Calculated properties

## surface reaction CH3C(CH2)N_ads → CH3C(CH)N_ads + H_ads on CoSi(100), Co/Si termination
rev-vdW-DF2 results
remark: not checked against measurements
reaction energy (each species adsorbed separately): 0.10 eV

## CH2CHCHCH2* dissociation to CH2CHCCH2* + H* at the (211) surface of rhodium
RPBE//rev-vdW-DF2 results
remark: not checked against measurements
reaction energy (each species adsorbed separately): 0.91 eV

## the reaction CH3C(O)CHCCHCH* + O* → CH3C(O)CHCCHC* + OH* on Ir(111)
RPBE//rev-vdW-DF2 results
remark: not checked against measurements
reaction energy (each species adsorbed separately): 0.29 eV

## reaction Ru(CH2)Cp(CO)2* → RuCp(CO)2* + CH2* on Ru(0001)
r2SCAN+rVV10//rev-vdW-DF2 results
remark: this method puts whole depositions too far uphill
reaction energy (each species adsorbed separately): -0.79 eV

## reaction SiH4* + F* → SiH3* + HF* on Mo(110) precovered with 10.7 F per nm², 1.12 nm² surface supercell
rev-vdW-DF2 results
remark: not checked against measurements; the layer rearranges into a higher form than its reference, and a lower one may exist; an adsorbed state may be short-lived; it may split as it lands; the layer has a lower arrangement that the search missed
reaction energy (each species adsorbed separately): 0.14 eV

## a-Si3N4 with an areal density of 4.3 per nm² for NH2 and 4.3 per nm² for NH, reaction [CHO2]* + Ru(EtCp)2 → EtCp* + [CHO2]Ru(EtCp) (Ru(EtCp)2 = bis(ethylcyclopentadienyl)ruthenium) at a full inhibitor layer of HCOOH (bound by HCOOH + NH2* → CHO2* + NH3; 4.3 per nm²), 1.16 nm² surface unit cell
ωB97M-V//r2SCAN+rVV10 results
remark: not checked against measurements; its edge-sharing tetrahedra may be unusually reactive; one patch of a glass that a learned potential made; the slab has a lower form
reaction energy (from the separated reactants to the adsorbed products): 2.41 eV
reaction energy (from the separated reactants to the separated products): 3.28 eV

## surface reaction CH3CH(CH3)NCCH3_ads → CH3CH(CH3)NCCH2_ads + H_ads on NiAl(110), Al/Ni termination
RPBE//rev-vdW-DF2 results
remark: not checked against measurements
reaction energy (each species adsorbed separately): 0.65 eV

## OH-terminated amorphous HfO2 (6.7 OH nm⁻²), reaction O-H* + MoO2Br2 → O-MoO2Br* + HBr, 1.19 nm² surface unit cell
optB88-vdW//r2SCAN+rVV10 results
remark: not checked against measurements; one patch of a glass that a learned potential made
reaction energy (from the separated reactants to the adsorbed products): -1.26 eV
reaction energy (from the separated reactants to the separated products): -0.99 eV
desorption energy of the gaseous product: 0.28 eV